At the LAK on r2SCAN geometries level, an O atom (bonded to 2 In and 1 Ga; 3.14 Å from the defect) at an O vacancy (charge 0; the missing O was bonded to 2 In and 2 Zn; nearest metals Zn at 1.5 Å, Zn at 1.9 Å, In at 1.9 Å, In at 2.4 Å and Ga at 3.5 Å) in amorphous InGaZnO₄ generated with a cooling rate of 270 K/ps (remark: such values missed their lab check; a learned potential made the glass) shows a quadrupole coupling C_Q of ¹⁷O of 4.26 MHz.

According to r2SCAN+rVV10, a surface Si atom (bonded to 3 O, and to O of the adsorbate; 1.7 Å below the adsorbate-free surface's top heavy atom) beside reacted SO2 (inserted into a surface Si-O bond) on a-SiO₂ functionalized with OH at 4.1 groups/nm² (adsorption density 0.69 nm⁻²) (remark: one small patch, and a learned potential made the glass; the surface is metastable, as it has a lower form; other products may be lower) has a shortest bond length Si-O of 1.61 Å, a longest bond length Si-O of 1.62 Å and a bond length Si-O (to the adsorbate) of 1.68 Å.